compound	symmetry	method	remark	electron band mass [m_e]
Ba3In2As3P	C2	DFT (PBEsol)	-	0.16
GaAl2As2Bi	I-4m2	DFT (PBEsol)	doubtful: the gap is so narrow that the bands may be inverted	0.02
In4Se5S	Pm	DFT (PBEsol)	-	0.11
Li2ZnGeS2Se2	C2	DFT (r2SCAN)	doubtful	0.26